{"formula": "hexagonal MnSb(10-10) on cubic SrS(100)", "xc": "r2SCAN+rVV10 with HSE06 band edges", "remark": "this method failed a lab check: a barrier's change between two metals on one substrate", "electron barrier [eV]": 1.88, "hole barrier [eV]": 1.53}
{"formula": "HfGe2/Si(110) contact", "xc": "r2SCAN with HSE06 band edges", "electron barrier [eV]": 0.441, "hole barrier [eV]": 0.678}
{"formula": "single-layer GeS/IrO2(110)", "xc": "r2SCAN+rVV10 with HSE06 band edges", "remark": "the sheet didn't stay whole; this method failed a lab check: a barrier's change between two contacts, against spectra", "electron barrier [eV]": 1.49, "hole barrier [eV]": 0.911}
{"formula": "tetragonal FePd(001) on hexagonal GaN(11-20)", "xc": "r2SCAN+rVV10 with HSE06 band edges", "remark": "this method failed a lab check: a barrier's change between two metals on one substrate", "electron barrier [eV]": 0.844, "hole barrier [eV]": 2.36}
{"formula": "WSi2/In2AsP(110) contact", "xc": "r2SCAN with HSE06 band edges", "remark": "this method failed a lab check: a barrier's change between two contacts on one III–V crystal; this method failed a lab check: a barrier's change between two nitrides or other such compounds on Si or Ge", "electron barrier [eV]": -0.294, "hole barrier [eV]": 1.05}
{"formula": "P63/mmc Ti(0001) on F-43m GaSb(110)", "xc": "r2SCAN+rVV10 with HSE06 band edges", "remark": "this method failed a lab check: a barrier's change between two metals on one substrate", "electron barrier [eV]": 0.309, "hole barrier [eV]": 0.305}
{"formula": "TaSi2/BeTe(001) contact", "xc": "r2SCAN with HSE06 band edges", "remark": "this method failed a lab check: a barrier's change between two contacts on one III–V crystal; this method failed a lab check: a barrier's change between two nitrides or other such compounds on Si or Ge", "electron barrier [eV]": 1.79, "hole barrier [eV]": 0.615}
{"formula": "cubic Au(110) on monoclinic BiScO3(010)", "xc": "r2SCAN+rVV10 with HSE06 band edges", "remark": "this method failed a lab check: a barrier's change between two metals on one substrate", "electron barrier [eV]": 1.25, "hole barrier [eV]": 2.34}